Calculated properties

LaAu3Sn2 [Immm, orthorhombic] by r2SCAN => states at the Fermi level 0.33 per eV per atom
SrCu2Zn [R-3m] by r2SCAN => states at the Fermi level 0.43 per eV per atom
Cu3Hf3S8 [R-3m, rhombohedral] by r2SCAN => states at the Fermi level 0.26 per eV per atom
Sr3Pt8Bi [R3m] by r2SCAN => states at the Fermi level 0.53 per eV per atom
YUC2 [R-3m, rhombohedral] by r2SCAN => states at the Fermi level 0.36 per eV per atom
Ti3IrN [Pm-3m, cubic] by r2SCAN => states at the Fermi level 0.59 per eV per atom
Y2MnCu3Ga4 [P-4m2] by r2SCAN => states at the Fermi level 0.43 per eV per atom
Y2Ag15Zn2 [R-3m, rhombohedral] by r2SCAN => states at the Fermi level 0.47 per eV per atom
Pd6AgAs [C2/m, monoclinic] by r2SCAN => states at the Fermi level 0.52 per eV per atom
Sr9In3O2 [P-3m1, trigonal] by r2SCAN => states at the Fermi level 0.63 per eV per atom
UCo3 [R-3m, rhombohedral] by r2SCAN => states at the Fermi level 1.06 per eV per atom
UTaB4 [P6/mmm] by r2SCAN => states at the Fermi level 0.36 per eV per atom
YCoAg [Cmcm, orthorhombic] by r2SCAN => states at the Fermi level 0.60 per eV per atom
SrLa2Pd4Ge4 [Immm] by r2SCAN => states at the Fermi level 0.63 per eV per atom
NaIn2PaTe4 [P2/m, monoclinic] by r2SCAN+rVV10 => states at the Fermi level 0.43 per eV per atom
Ba2In2Al [C2/m, monoclinic] by r2SCAN => states at the Fermi level 0.44 per eV per atom
CeScSi3 [Cmcm] by r2SCAN => states at the Fermi level 0.67 per eV per atom
UFeAl [Amm2, orthorhombic] by r2SCAN => states at the Fermi level 1.12 per eV per atom
Pd6PtIn2 [Fmmm, orthorhombic] by r2SCAN => states at the Fermi level 0.44 per eV per atom
TiNbMoCo [F-43m] by r2SCAN => states at the Fermi level 0.42 per eV per atom
Ti4RuIr3 [Fmmm, orthorhombic] by r2SCAN => states at the Fermi level 0.85 per eV per atom
Sr5PdAu2 [I4/mcm] by r2SCAN => states at the Fermi level 0.63 per eV per atom
FrKSb3 [Fmmm, orthorhombic] by r2SCAN+rVV10 => states at the Fermi level 0.032 per eV per atom
Mn4P3 [C2/m, monoclinic] by r2SCAN => states at the Fermi level 0.42 per eV per atom